crystal & symmetry & system & functional & remark & result \\
\hline
TaNi14Ga & #123 & neutral Ni-site vacancy (site 2 of 5), relative to the pure elements, supercell of 32 atoms & r²SCAN & - & E_form 1.14 eV \\
LaPd2Sn2 & #12 & - & GGA-PBEsol & - & formation energy per atom -0.82 eV per atom \\
Co2GaGe & #225 & - & SevenNet-0 (machine-learned potential) & - & atomic volume 12.0 Å³/atom \\
TiTaW & #156 & - & EAM (force field) & - & polycrystalline shear modulus in the Voigt-Reuss-Hill approximation 76.34 GPa; Hill Young's modulus EH 199.9 GPa; C11 293.2 GPa; C12 120.0 GPa; C13 105.5 GPa; C33 323.3 GPa \\
(11-20) MgCd3STe3 surface & #156 & slab thickness = 6.7 Å & HSE06 & - & calculated lowest direct band-gap energy E_dir 2.709 eV \\
Hf2Ge & #140 & Pb incorporated on the Ge sublattice, 1 out of 8 & HSE06 & - & density of states within about 0.4 eV of the Fermi energy 0.284 states/eV per atom \\
Sr3Si2As4 & #15 & - & mBEEF & - & calculated bandgap energy 1.46 eV \\
GeSi11 & #21 & Sn incorporated on the Ge sublattice, 1 out of 4 & r2SCAN+rVV10 & doubtful: it includes the strain energy of another functional's geometry & substitution energy E_sub 0.54 eV \\
(0 0 1) TiCuSb surface & #139 & slab thickness = 20.1 Å & r²SCAN & - & γ_surf 0.80 J/m^2 \\
Pt2Al3 & #164 & Sn incorporated on the Al sublattice (11-fold site), 1 out of 27 & r2SCAN+rVV10 & - & density of states within about 0.4 eV of the Fermi energy 0.170 states/eV per atom \\
ZnGa2S2TeSe & #1 & - & HSE06 & - & reciprocal of the direction-averaged inverse hole effective mass 0.405 m0; alloy formation enthalpy from the P1 parent compounds ZnGa2S2Te2 and ZnGa2S2Se2 4.711 meV per atom \\
La2Pt3AgSi4 & #115 & Ge incorporated on the Si sublattice (site 1 of 3), 25% Ge doping & r2SCAN+SOC & - & density of states within about 0.4 eV of the Fermi energy 0.420 states/eV per atom \\
(1 1 0) IrCo2Ni2Al5 surface & #99 & slab thickness = 6.1 Å & HSE06 & doubtful: it includes the strain energy of another functional's geometry & γ_surf 1.99 J/m^2 \\
La2RuZn3 & #166 & neutral Ru-site vacancy, relative to the pure elements, supercell of 24 atoms & GGA-PBEsol & - & E_form 1.02 eV \\
In2Ga3As3Sb2 & #119 & neutral Ga-on-In antisite, relative to the pure elements, supercell of 30 atoms & HSE06 & doubtful: it includes the strain energy of another functional's geometry & E_form -0.11 eV \\
(10-11) Ir2Rh surface & #164 & slab thickness = 11.0 Å & HISS & doubtful: it includes the strain energy of another functional's geometry & γ_surf 3.37 J/m^2 \\